Crystal; Space group; Functional; Result
Ta₄Fe₂N; Fd3̄m, No. 227; DFT-r2SCAN; "plasma frequency 1.71 eV; rms Fermi velocity ⟨v_F²⟩^(1/2) 2.04 ×10⁵ m/s; ρλ 38.1 ×10⁻¹⁶ Ω m²; degree of transport spin polarisation 64 %"
Ba3Rh4In4; I-43m; DFT-r2SCAN; "plasma frequency 2.49 eV; rms Fermi velocity ⟨v_F²⟩^(1/2) 2.75 ×10⁵ m/s; ρλ 25.1 ×10⁻¹⁶ Ω m²"
Y₂Ru₂Al; Immm, No. 71; DFT-r2SCAN; "plasma frequency 3.45 eV; rms Fermi velocity ⟨v_F²⟩^(1/2) 3.64 ×10⁵ m/s; ρλ 17.3 ×10⁻¹⁶ Ω m²; lowest plasma frequency ωp 2.83 eV; maximum plasma energy ħω_p 3.89 eV; ρλ product along the best axis 13.6 ×10⁻¹⁶ Ω m²"
Zr2RhGa2; P4/mbm; DFT-r2SCAN; "plasma frequency 3.06 eV; rms Fermi velocity ⟨v_F²⟩^(1/2) 3.55 ×10⁵ m/s; ρλ 19.5 ×10⁻¹⁶ Ω m²; lowest plasma frequency ωp 2.74 eV; maximum plasma energy ħω_p 3.61 eV; ρλ product along the best axis 15.2 ×10⁻¹⁶ Ω m²"
ErPtIn; P6̄2m, No. 189; DFT-r2SCAN; "plasma frequency 3.93 eV; rms Fermi velocity ⟨v_F²⟩^(1/2) 4.00 ×10⁵ m/s; ρλ 15.6 ×10⁻¹⁶ Ω m²; lowest plasma frequency ωp 3.16 eV; maximum plasma energy ħω_p 5.14 eV; ρλ product along the best axis 9.30 ×10⁻¹⁶ Ω m²"
Ni₁₀GeB₃; Fm3̄m, No. 225; DFT-r2SCAN; "plasma frequency 2.61 eV; rms Fermi velocity ⟨v_F²⟩^(1/2) 2.78 ×10⁵ m/s; ρλ 22.0 ×10⁻¹⁶ Ω m²"
ScHfN₂; R3̄m, No. 166; DFT-r2SCAN; "plasma frequency 6.63 eV; rms Fermi velocity ⟨v_F²⟩^(1/2) 9.42 ×10⁵ m/s; ρλ 10.8 ×10⁻¹⁶ Ω m²; lowest plasma frequency ωp 6.54 eV; maximum plasma energy ħω_p 6.81 eV; ρλ product along the best axis 10.2 ×10⁻¹⁶ Ω m²"
Sc₂PdGa₂; P4/mbm, No. 127; DFT-r2SCAN; "plasma frequency 3.39 eV; rms Fermi velocity ⟨v_F²⟩^(1/2) 3.65 ×10⁵ m/s; ρλ 16.4 ×10⁻¹⁶ Ω m²; lowest plasma frequency ωp 2.55 eV; maximum plasma energy ħω_p 4.63 eV; ρλ product along the best axis 8.90 ×10⁻¹⁶ Ω m²"
Ba3Au2P4; C2/m; r2SCAN+rVV10; "plasma frequency 2.55 eV; rms Fermi velocity ⟨v_F²⟩^(1/2) 4.01 ×10⁵ m/s; ρλ 35.1 ×10⁻¹⁶ Ω m²; lowest plasma frequency ωp 1.28 eV; maximum plasma energy ħω_p 3.28 eV; ρλ product along the best axis 25.5 ×10⁻¹⁶ Ω m²"
VRh2Al3; P4/mmm; DFT-r2SCAN; "plasma frequency 3.13 eV; rms Fermi velocity ⟨v_F²⟩^(1/2) 3.23 ×10⁵ m/s; ρλ 18.4 ×10⁻¹⁶ Ω m²; lowest plasma frequency ωp 2.48 eV; maximum plasma energy ħω_p 3.41 eV; ρλ product along the best axis 14.7 ×10⁻¹⁶ Ω m²"
Mg₄Cu₃; P6/mmm, No. 191; DFT-r2SCAN; "plasma frequency 6.32 eV; rms Fermi velocity ⟨v_F²⟩^(1/2) 8.97 ×10⁵ m/s; ρλ 11.6 ×10⁻¹⁶ Ω m²; lowest plasma frequency ωp 5.79 eV; maximum plasma energy ħω_p 6.57 eV; ρλ product along the best axis 10.8 ×10⁻¹⁶ Ω m²"
Ba₂PdAu₃Sb₄; P4̄m2, No. 115; r2SCAN+rVV10; "plasma frequency 3.86 eV; rms Fermi velocity ⟨v_F²⟩^(1/2) 6.19 ×10⁵ m/s; ρλ 22.1 ×10⁻¹⁶ Ω m²; lowest plasma frequency ωp 2.53 eV; maximum plasma energy ħω_p 4.38 eV; ρλ product along the best axis 17.7 ×10⁻¹⁶ Ω m²"
Zr₅Sn₂Si₂; Cmce, No. 64; DFT-r2SCAN; "plasma frequency 2.79 eV; rms Fermi velocity ⟨v_F²⟩^(1/2) 3.27 ×10⁵ m/s; ρλ 21.8 ×10⁻¹⁶ Ω m²; lowest plasma frequency ωp 1.93 eV; maximum plasma energy ħω_p 3.13 eV; ρλ product along the best axis 17.3 ×10⁻¹⁶ Ω m²"
Ca₂Rh₄InAs₃; P4̄m2, No. 115; DFT-r2SCAN; "plasma frequency 3.35 eV; rms Fermi velocity ⟨v_F²⟩^(1/2) 4.55 ×10⁵ m/s; ρλ 21.2 ×10⁻¹⁶ Ω m²; lowest plasma frequency ωp 2.88 eV; maximum plasma energy ħω_p 3.56 eV; ρλ product along the best axis 18.4 ×10⁻¹⁶ Ω m²"
Mg4RhGa; I4/mcm; DFT-r2SCAN; "plasma frequency 5.17 eV; rms Fermi velocity ⟨v_F²⟩^(1/2) 7.70 ×10⁵ m/s; ρλ 14.9 ×10⁻¹⁶ Ω m²; lowest plasma frequency ωp 4.93 eV; maximum plasma energy ħω_p 5.29 eV; ρλ product along the best axis 14.5 ×10⁻¹⁶ Ω m²"
La₅Sn₂Bi₂; Cmce, No. 64; r2SCAN+rVV10; "plasma frequency 1.53 eV; rms Fermi velocity ⟨v_F²⟩^(1/2) 2.13 ×10⁵ m/s; ρλ 48.1 ×10⁻¹⁶ Ω m²; lowest plasma frequency ωp 1.21 eV; maximum plasma energy ħω_p 1.72 eV; ρλ product along the best axis 39.3 ×10⁻¹⁶ Ω m²"
Y2ScAg6; C2/m; DFT-r2SCAN; "plasma frequency 3.10 eV; rms Fermi velocity ⟨v_F²⟩^(1/2) 3.84 ×10⁵ m/s; ρλ 21.6 ×10⁻¹⁶ Ω m²; lowest plasma frequency ωp 2.85 eV; maximum plasma energy ħω_p 3.30 eV; ρλ product along the best axis 20.0 ×10⁻¹⁶ Ω m²"
SrIn₃; Cmcm, No. 63; DFT-r2SCAN; "plasma frequency 4.83 eV; rms Fermi velocity ⟨v_F²⟩^(1/2) 7.88 ×10⁵ m/s; ρλ 18.8 ×10⁻¹⁶ Ω m²; lowest plasma frequency ωp 1.77 eV; maximum plasma energy ħω_p 6.29 eV; ρλ product along the best axis 10.9 ×10⁻¹⁶ Ω m²"
Ba₂Cu₃; R3̄m, No. 166; DFT-r2SCAN; "plasma frequency 3.38 eV; rms Fermi velocity ⟨v_F²⟩^(1/2) 4.99 ×10⁵ m/s; ρλ 22.4 ×10⁻¹⁶ Ω m²; lowest plasma frequency ωp 3.29 eV; maximum plasma energy ħω_p 3.56 eV; ρλ product along the best axis 20.5 ×10⁻¹⁶ Ω m²"
Ba₂MgPd₄In₃; P4̄m2, No. 115; DFT-r2SCAN; "plasma frequency 4.26 eV; rms Fermi velocity ⟨v_F²⟩^(1/2) 5.53 ×10⁵ m/s; ρλ 16.1 ×10⁻¹⁶ Ω m²; lowest plasma frequency ωp 3.61 eV; maximum plasma energy ħω_p 4.55 eV; ρλ product along the best axis 13.9 ×10⁻¹⁶ Ω m²"
Zr₈C₃ON₄; R3̄m, No. 166; DFT-r2SCAN; "plasma frequency 5.19 eV; rms Fermi velocity ⟨v_F²⟩^(1/2) 7.02 ×10⁵ m/s; ρλ 13.6 ×10⁻¹⁶ Ω m²; lowest plasma frequency ωp 4.97 eV; maximum plasma energy ħω_p 5.61 eV; ρλ product along the best axis 11.7 ×10⁻¹⁶ Ω m²"
Ba₂Ir₂Al₃; C2/m, No. 12; DFT-r2SCAN; "plasma frequency 2.95 eV; rms Fermi velocity ⟨v_F²⟩^(1/2) 4.18 ×10⁵ m/s; ρλ 25.6 ×10⁻¹⁶ Ω m²; lowest plasma frequency ωp 2.40 eV; maximum plasma energy ħω_p 3.68 eV; ρλ product along the best axis 18.0 ×10⁻¹⁶ Ω m²"
MoMn₂; P6₃/mmc, No. 194; DFT-r2SCAN; "plasma frequency 1.73 eV; rms Fermi velocity ⟨v_F²⟩^(1/2) 1.42 ×10⁵ m/s; ρλ 25.7 ×10⁻¹⁶ Ω m²; lowest plasma frequency ωp 1.47 eV; maximum plasma energy ħω_p 2.17 eV; ρλ product along the best axis 17.0 ×10⁻¹⁶ Ω m²"
titanium tritelluride; Cmcm, No. 63; r2SCAN+rVV10; "plasma frequency 3.53 eV; rms Fermi velocity ⟨v_F²⟩^(1/2) 6.71 ×10⁵ m/s; ρλ 29.5 ×10⁻¹⁶ Ω m²; lowest plasma frequency ωp 0.73 eV; maximum plasma energy ħω_p 5.46 eV; ρλ product along the best axis 14.3 ×10⁻¹⁶ Ω m²"
Li₆AuSn; R3̄m, No. 166; DFT-r2SCAN; "plasma frequency 4.32 eV; rms Fermi velocity ⟨v_F²⟩^(1/2) 6.80 ×10⁵ m/s; ρλ 19.3 ×10⁻¹⁶ Ω m²; lowest plasma frequency ωp 2.91 eV; maximum plasma energy ħω_p 4.87 eV; ρλ product along the best axis 15.6 ×10⁻¹⁶ Ω m²"
CaRh₃As₂; C2/m, No. 12; DFT-r2SCAN; "plasma frequency 2.43 eV; rms Fermi velocity ⟨v_F²⟩^(1/2) 3.18 ×10⁵ m/s; ρλ 27.9 ×10⁻¹⁶ Ω m²; lowest plasma frequency ωp 1.25 eV; maximum plasma energy ħω_p 3.20 eV; ρλ product along the best axis 15.6 ×10⁻¹⁶ Ω m²"
La₃Sc₂S₇; C2/m, No. 12; DFT-r2SCAN; "plasma frequency 1.86 eV; rms Fermi velocity ⟨v_F²⟩^(1/2) 4.79 ×10⁵ m/s; ρλ 68.8 ×10⁻¹⁶ Ω m²; lowest plasma frequency ωp 0.71 eV; maximum plasma energy ħω_p 2.82 eV; ρλ product along the best axis 31.2 ×10⁻¹⁶ Ω m²"
SrAu₂Ga; R3̄m, No. 166; DFT-r2SCAN; "plasma frequency 6.42 eV; rms Fermi velocity ⟨v_F²⟩^(1/2) 9.69 ×10⁵ m/s; ρλ 12.4 ×10⁻¹⁶ Ω m²; lowest plasma frequency ωp 2.81 eV; maximum plasma energy ħω_p 7.60 eV; ρλ product along the best axis 9.04 ×10⁻¹⁶ Ω m²"
Li3Sn2; P21/m; DFT-r2SCAN; "plasma frequency 4.73 eV; rms Fermi velocity ⟨v_F²⟩^(1/2) 10.1 ×10⁵ m/s; ρλ 23.2 ×10⁻¹⁶ Ω m²; lowest plasma frequency ωp 2.08 eV; maximum plasma energy ħω_p 6.21 eV; ρλ product along the best axis 13.7 ×10⁻¹⁶ Ω m²"
Sr₄Pd₅P₅; Cmcm, No. 63; DFT-r2SCAN; "plasma frequency 3.16 eV; rms Fermi velocity ⟨v_F²⟩^(1/2) 4.77 ×10⁵ m/s; ρλ 26.1 ×10⁻¹⁶ Ω m²; lowest plasma frequency ωp 2.21 eV; maximum plasma energy ħω_p 4.27 eV; ρλ product along the best axis 15.1 ×10⁻¹⁶ Ω m²"
Nb₉Pt₄Ga; I4/mcm, No. 140; DFT-r2SCAN; "plasma frequency 2.00 eV; rms Fermi velocity ⟨v_F²⟩^(1/2) 1.78 ×10⁵ m/s; ρλ 24.9 ×10⁻¹⁶ Ω m²; lowest plasma frequency ωp 1.76 eV; maximum plasma energy ħω_p 2.41 eV; ρλ product along the best axis 18.4 ×10⁻¹⁶ Ω m²"
CaCu9Sn4; I4/mcm; DFT-r2SCAN; "plasma frequency 3.06 eV; rms Fermi velocity ⟨v_F²⟩^(1/2) 5.52 ×10⁵ m/s; ρλ 31.0 ×10⁻¹⁶ Ω m²; lowest plasma frequency ωp 2.85 eV; maximum plasma energy ħω_p 3.16 eV; ρλ product along the best axis 29.0 ×10⁻¹⁶ Ω m²"